We ran r²SCAN on SrV₂O₅ in P2₁/m, #11 and found that its cell length a is 5.124 Å, its b-axis lattice constant is 3.705 Å and its c-axis length is 11.20 Å.
We ran r²SCAN on Se on the N site (Se_N) in Zr₂InN MAX phase (1 out of 8) and found that its cell length a is 3.350 Å, its c-axis length is 14.93 Å, its average distance from the dopant site to its 6 nearest neighbors is 2.518 Å and its relative variation of the volume per atom is 3.770 %.
We ran r²SCAN on La3Pt4Ge4 in Immm and found that its cell length a is 4.316 Å, its b-axis lattice constant is 4.367 Å and its c-axis length is 24.99 Å.
When Cr substituting for Fe (site 1 of 2) in Fe3Pt4Cu in P4/mmm (8.33% Cr) is calculated with PBEsol (remark: doubtful), the cell length a is 2.714 Å, the c-axis length is 14.55 Å, the average distance from the dopant site to its 12 nearest neighbors is 2.668 Å and the relative variation of the volume per atom is 0.291 %.
When Sn on the Al site (Sn_Al) (site 1 of 4) in NiCu₅Al₄ in P3m1, #156 (with 8.33% tin) is calculated with PBEsol, the cell length a is 2.637 Å, the c-axis length is 22.67 Å, the average distance from the dopant site to its 12 nearest neighbors is 3.199 Å and the relative variation of the volume per atom is 5.614 %.
We ran r²SCAN on AuAg₁₄Zn in Amm2, #38 and found that its cell length a is 9.501 Å, its b-axis lattice constant is 5.742 Å and its c-axis length is 10.03 Å.
We ran PBEsol on Al on the Co site (Al_Co) (next to 4 Co, 2 Mn, 4 Ni and 2 Pt) in MnCo₃PtNi₃ in Pmm2, #25 (1 out of 12) and found that its cell length a is 3.517 Å, its b-axis lattice constant is 3.576 Å, its c-axis length is 7.201 Å, its average distance from the dopant site to its 12 nearest neighbors is 2.550 Å and its relative variation of the volume per atom is 0.702 %.
We ran r²SCAN on Ni on the Al site (Ni_Al) (site 2 of 2) in LaIrAl₂ in R3m, #160 (1 out of 16) and found that its cell length a is 4.362 Å, its c-axis length is 15.82 Å, its average distance from the dopant site to its 6 nearest neighbors is 2.604 Å and its relative variation of the volume per atom is -1.352 %.
When Cd on the Cu site (Cd_Cu) in chalcopyrite CuAlSe₂ (1 out of 10) is calculated with r²SCAN, the cell length a is 5.652 Å, the c-axis length is 11.13 Å, the average distance from the dopant site to its 4 nearest neighbors is 2.660 Å and the relative variation of the volume per atom is 2.815 %.
When S on the Se site (S_Se) (next to 4 Ca and 2 Y) in CaYSe₂ in P4/mmm, #123 (with 12.5% sulfur) is calculated with r²SCAN, the cell length a is 4.098 Å, the c-axis length is 5.789 Å, the average distance from the dopant site to its 6 nearest neighbors is 2.850 Å and the relative variation of the volume per atom is -1.423 %.
We ran r²SCAN on Pd on the Ta site (Pd_Ta) (6-fold site) in Ta₄AlC₃ MAX phase (with 3.12% palladium) and found that its cell length a is 3.123 Å, its c-axis length is 24.22 Å, its average distance from the dopant site to its 6 nearest neighbors is 2.307 Å and its relative variation of the volume per atom is 0.153 %.
We ran r²SCAN on Na₂MnTeO₆ in R3, #146 and found that its cell length a is 5.109 Å and its c-axis length is 15.85 Å.